Calculated properties

ZnSnO3 glass, one Ne atom, at one cell's bottleneck, in a ring of 2 Sn, 4 Zn and 6 O atoms, centred 1.44 Å from the nearest atom of the undisturbed glass, closest contact Ne to O 2.18 Å by r2SCAN+rVV10 (remark: a learned potential made the glass; bonds of the glass change) -> length of the jump through the saddle point 3.9 angstrom, largest shift in position of a glass atom from before to after the hop 1.5 angstrom, migration energy E_m for that individual jump from its shallower side, computed with coarser settings 1.30 eV, single-jump E_a from the more stable side (coarser settings) 1.39 eV
Na2Si2O5 glass, one He atom, at one cell's bottleneck, in a ring of 3 Na, 2 Si and 5 O atoms, centred 1.96 Å from the nearest atom of the undisturbed glass, closest contact He to Na 2.12 Å by r2SCAN+rVV10 (remark: a learned potential made the glass) -> length of the jump through the saddle point 5.0 angstrom, largest shift in position of a glass atom from before to after the hop 0.1 angstrom, migration energy E_m for that individual jump from its shallower side, computed with coarser settings 0.41 eV, single-jump E_a from the more stable side (coarser settings) 0.44 eV